cubic Y2O3 in Ia-3, Ca on Y's site next to a vacancy of O
functional: PBE0
binding energy (isolated defects minus complex) for Ca_Y¹⁻ + V_O²⁺ -> (Ca_Y-V_O)¹⁺: 0.95 eV
binding energy (isolated defects minus complex) for Ca_Y¹⁻ + V_O¹⁺ -> (Ca_Y-V_O)⁰: 0.52 eV
binding energy (isolated defects minus complex) for Ca_Y¹⁻ + V_O⁰ -> (Ca_Y-V_O)¹⁻: 0.09 eV

2H-AlN, complex formed by a Be substitutional on Al and a C substitutional on N
functional: HSE
remark: Be_Al–C_N(+4) may not be converged
metastable transition level (4+/3+) above Ev: 1.10 eV
metastable transition level (4+/3+) below Ec: 4.50 eV

AgMg₂InSe₄ in Cm
functional: r2SCAN+rVV10 with HSE06 band edges
Fermi-level limit for hole doping measured upward from the top of the valence band: 0.39 eV
EC − EF at the n-type dopability limit: -0.03 eV

Ta₂PtSe₂S₄ in C2/m
functional: r2SCAN+rVV10
E_exf: 22.8 meV/Å²
exfoliation energy per atom: 77 meV per atom
N(EF) of the monolayer: 0.13 per eV per atom
monolayer band overlap: 0.66 eV
monolayer work function: 5.35 eV

Bi₂Cu₅B₄O₁₄(111) surface in P1̄, O termination above Bi, from the bulk band edges
functional: r²SCAN
EA: 3.90 eV

AgNbO(SeO3)2 in Cmcm, (110) surface, ending in O over half a plane of Ag, Se and 3 O
functional: r2SCAN+rVV10
surface formation energy: 0.50 J/m^2

CaNiIn5 in P4/mmm, (100) surface, ending in half a plane of In over CaNiIn2
functional: r²SCAN
out-of-plane displacement of outer indium atoms (positive away from the slab centre): -0.09 Å

Ta₄MoFe(001) surface in P4/mmm, half a plane of Fe termination above Ta
functional: r²SCAN
surface formation energy: 2.91 J/m^2